HSE06 hybrid DFT predicts that Ni on a lattice site in silicon-I (charge -1, spin 1/2, about Cs symmetry, nucleus: Si with 4 Si at 2.35 to 2.36 Å, 3.85 Å from the atom with the most spin, mean of 2 alike) (remark: not the lowest state that a search found; the ground state is unsure) has an integrated spin magnetization in the atom's Voronoi volume of 0.034 electrons, a Ns↑ − Ns↓ in the atom's PAW sphere of 0.003 electrons, a PAW-sphere p spin population of the atom of 0.009 electrons and a d-orbital spin population in the atom's PAW sphere of 0.002 electrons.
r²SCAN on HSE06 geometries gives Al on the Hf site paired with F at an interstitial site in monoclinic hafnia (charge -1, spin 1/2, about C1 symmetry, nucleus: Hf with 7 O at 2.06 to 2.36 Å and 1 F at 2.20 Å, 2.24 Å from the atom with the most spin) (remark: this charge is never the stable one) an integrated spin magnetization in the atom's Voronoi volume of -0.003 electrons.
DD-PBE0 on HSE06 geometries gives interstitial C in 3C-silicon carbide (3C polytype, charge 0, spin 1, about D2d symmetry, nucleus: Si with 4 C at 1.88 to 1.90 Å, 3.46 Å from the atom with the most spin, mean of 8 alike) an integrated spin magnetization in the atom's Voronoi volume of 0.001 electrons.
DD-PBE0 on HSE06 geometries gives B on the Si site paired with Ga on the Si site in α-quartz silicon dioxide (charge -1, spin 1/2, about C1 symmetry, nucleus: Si with 4 O at 1.60 to 1.63 Å, 3.17 Å from the atom with the most spin) an integrated spin magnetization in the atom's Voronoi volume of -0.001 electrons.
HSE06 hybrid DFT gives O on the N site paired with P on the Si site in beta-silicon nitride (charge -1, spin 1/2, on the N site with 3 Si at a mean 1.73 Å, about C1 symmetry, nucleus: Si with 4 N at 1.72 to 1.74 Å, 2.58 Å from the atom with the most spin) (remark: this charge is never the stable one) an integrated spin magnetization in the atom's Voronoi volume of 0.043 electrons, a Ns↑ − Ns↓ in the atom's PAW sphere of 0.001 electrons, a PAW-sphere p spin population of the atom of 0.004 electrons and a d-orbital spin population in the atom's PAW sphere of 0.012 electrons.